According to PET-OMat-S (machine-learned potential), Ti$_2$Ir$_3$CuSi$_4$ (titanium iridium copper silicide) (No. 115) (on the lattice of Zr2Ir3CuSi4) has a G$_{Hill}$ of 21.30 GPa, a modulus of elasticity (Hill average) of 61.00 GPa, a single-crystal elastic constant C11 of 162.8 GPa, a single-crystal elastic constant C12 of 124.8 GPa, a single-crystal elastic constant C13 of 153.1 GPa and a single-crystal elastic constant C33 of 214.7 GPa.
At the MACE-MPA-0 (machine-learned potential) level, HgMnSSe (No. 156) (remark: not the ground state) shows a G$_{Hill}$ of 10.40 GPa, a modulus of elasticity (Hill average) of 28.91 GPa, a single-crystal elastic constant C11 of 55.88 GPa, a single-crystal elastic constant C12 of 38.49 GPa, a single-crystal elastic constant C13 of 32.47 GPa and a single-crystal elastic constant C33 of 74.48 GPa.